Crystal, Theory, Remark, p-SBH [eV]
Co3Au on amorphous Al2O3, r2SCAN with HSE06 band edges, a learned potential made the glass; doubtful, 3.72